Simulation summary

Task: estimate the r2SCAN result for Re at the [1-10] Σ19 (116) symmetric tilt grain boundary in bcc Mo (area per solute atom of 0.61 nm²) (remark: not checked against measurements).
Answer: free-surface segregation energy from a substitutional site in bulk Mo (negative if bound) (solute left where the cleavage finds it) 0.15 eV

Task: estimate the r2SCAN result for P at the Mo/TiN coincidence phase boundary, (110) plane of Mo against the Ti-terminated (111) plane of TiN (one impurity atom per 0.98 nm², near-coincidence match of 14:13 surface cells, in-plane rotation 0.8°, misfit accommodated by straining TiN 0.2% and -2.7%) (remark: not checked against measurements; an idealized interface, with no sites tried inside the TiN).
Answer: free-surface segregation energy from a substitutional site in bulk Mo (negative if bound) (solute on the Mo fracture surface) -2.51 eV